The reaction O-H* + O-Mg(EtCp)* → (O)2Mg* + EtCpH (later ligand exchange; following O-H* + Mg(EtCp)2 → O-Mg(EtCp)* + EtCpH; the grafted Mg is bonded to one O and one OH of the surface) on non-crystalline SiO2 bearing 4.1 surface OH groups per nm² (1.45 nm² supercell) was studied in r²SCAN+rVV10 (remark: one patch of a glass that a learned potential made), where its slab HOMO energy vs. vacuum after reaction (any gas-phase product removed) equals -7.53 eV, its vacuum-referenced LUMO level of the slab after the step and desorption of any gaseous product equals -2.81 eV and its Δμz per cell (z outward, surface after the step minus surface before, any gaseous product removed) equals 0.40 e Å.